KMoCl6 (C2/c) / r²SCAN+U+rVV10 / density-of-states mass of conduction electrons 2.8 m0 / conduction band effective density of states Nc at 300 K 1.1e+20 cm^-3 / gap to the next-higher conduction band in the same spin channel 0.17 eV / effective hole mass 13 m0 / hole density-of-states effective mass 12 m0 / 300 K effective density of valence-band states NV 1.1e+21 cm^-3
monoclinic TaOI2Br (C2/m) / r²SCAN+rVV10 / density-of-states mass of conduction electrons 6.3 m0 / conduction band effective density of states Nc at 300 K 3.9e+20 cm^-3 / CB1–CB2 separation 0.05 eV / effective hole mass 1.0 m0 / hole density-of-states effective mass 3.4 m0 / 300 K effective density of valence-band states NV 1.6e+20 cm^-3
EuZnCl4 (I41/a) / r²SCAN+rVV10 / density-of-states mass of conduction electrons 0.32 m0 / conduction band effective density of states Nc at 300 K 4.6e+18 cm^-3 / gap to the next-higher conduction band in the same spin channel 0.97 eV / absolute energy difference between the majority- and minority-spin conduction band edges 0.15 eV / VB1–VB2 splitting in the spin channel of the VBM 0.00 eV
rhombohedral VMgO2 (R-3m) / r²SCAN+U / density-of-states mass of conduction electrons 0.40 m0 / conduction band effective density of states Nc at 300 K 6.4e+18 cm^-3 / gap to the next-higher conduction band in the same spin channel 0.94 eV / effective hole mass 5.0 m0 / hole density-of-states effective mass 10 m0 / 300 K effective density of valence-band states NV 8.2e+20 cm^-3
monoclinic MgYCsSe3 (P21/m) / r²SCAN+rVV10 / density-of-states mass of conduction electrons 0.90 m0 / conduction band effective density of states Nc at 300 K 2.2e+19 cm^-3 / CB1–CB2 separation 0.43 eV / effective hole mass 1.4 m0 / hole density-of-states effective mass 1.9 m0 / 300 K effective density of valence-band states NV 6.8e+19 cm^-3
monoclinic Ba6Sb3As (P21/c) / r²SCAN+rVV10 / density-of-states mass of conduction electrons 0.29 m0 / conduction band effective density of states Nc at 300 K 4e+18 cm^-3 / CB1–CB2 separation 0.43 eV / effective hole mass 3.5 m0 / hole density-of-states effective mass 6.7 m0 / 300 K effective density of valence-band states NV 4.3e+20 cm^-3
tetragonal FeBaSi4O10 (P4/nmm) / r²SCAN+U / density-of-states mass of conduction electrons 0.33 m0 / conduction band effective density of states Nc at 300 K 4.8e+18 cm^-3 / gap to the next-higher conduction band in the same spin channel 1.53 eV / absolute energy difference between the majority- and minority-spin conduction band edges 0.25 eV / effective hole mass 45 m0 / hole density-of-states effective mass 11 m0
monoclinic Th2Te3O11 (P21/c) / r2SCAN meta-GGA / density-of-states mass of conduction electrons 2.3 m0 / conduction band effective density of states Nc at 300 K 8.5e+19 cm^-3 / CB1–CB2 separation 0.00 eV / effective hole mass 3.1 m0 / hole density-of-states effective mass 3.3 m0 / 300 K effective density of valence-band states NV 1.5e+20 cm^-3
Bi2AuF12 (P-1) / r²SCAN+rVV10 / density-of-states mass of conduction electrons 0.96 m0 / conduction band effective density of states Nc at 300 K 2.4e+19 cm^-3 / gap to the next-higher conduction band in the same spin channel 0.22 eV / effective hole mass 45 m0 / hole density-of-states effective mass 17 m0 / 300 K effective density of valence-band states NV 1.8e+21 cm^-3
rhombohedral ZrHSI (R3m) / r²SCAN+rVV10 / density-of-states mass of conduction electrons 5.8 m0 / conduction band effective density of states Nc at 300 K 3.5e+20 cm^-3 / CB1–CB2 separation 0.39 eV / effective hole mass 1.1 m0 / hole density-of-states effective mass 3.1 m0 / 300 K effective density of valence-band states NV 1.4e+20 cm^-3
Sr2FeF6 (P21/c) / r²SCAN+U / density-of-states mass of conduction electrons 27 m0 / conduction band effective density of states Nc at 300 K 3.5e+21 cm^-3 / gap to the next-higher conduction band in the same spin channel 0.00 eV / absolute energy difference between the majority- and minority-spin conduction band edges 0.26 eV / hole density-of-states effective mass 26 m0 / 300 K effective density of valence-band states NV 3.3e+21 cm^-3
hexagonal MnCsH3 (P63/mmc) / r2SCAN meta-GGA / density-of-states mass of conduction electrons 1.1 m0 / conduction band effective density of states Nc at 300 K 3e+19 cm^-3 / gap to the next-higher conduction band in the same spin channel 0.34 eV / effective hole mass 5.3 m0 / hole density-of-states effective mass 6.7 m0 / 300 K effective density of valence-band states NV 4.4e+20 cm^-3
cubic Cm2Zr2O7 (Fd-3m) / r2SCAN meta-GGA / density-of-states mass of conduction electrons 0.60 m0 / conduction band effective density of states Nc at 300 K 1.2e+19 cm^-3 / gap to the next-higher conduction band in the same spin channel 0.97 eV / effective hole mass 4.7 m0 / hole density-of-states effective mass 4.8 m0 / 300 K effective density of valence-band states NV 2.6e+20 cm^-3
monoclinic VBaF7 (P21/m) / r2SCAN meta-GGA / density-of-states mass of conduction electrons 23 m0 / conduction band effective density of states Nc at 300 K 2.7e+21 cm^-3 / CB1–CB2 separation 0.00 eV / effective hole mass 9.6 m0 / hole density-of-states effective mass 8.3 m0 / 300 K effective density of valence-band states NV 6e+20 cm^-3
orthorhombic cobalt(III) phosphate (CoPO4) (C2221) / r²SCAN+U / density-of-states mass of conduction electrons 11 m0 / conduction band effective density of states Nc at 300 K 9.2e+20 cm^-3 / gap to the next-higher conduction band in the same spin channel 0.62 eV / effective hole mass 3.3 m0 / hole density-of-states effective mass 4.5 m0 / 300 K effective density of valence-band states NV 2.4e+20 cm^-3
orthorhombic FeSrNaF6 (P212121) / r²SCAN+U / density-of-states mass of conduction electrons 39 m0 / conduction band effective density of states Nc at 300 K 6.2e+21 cm^-3 / gap to the next-higher conduction band in the same spin channel 0.00 eV / absolute energy difference between the majority- and minority-spin conduction band edges 2.76 eV / effective hole mass 33 m0 / hole density-of-states effective mass 15 m0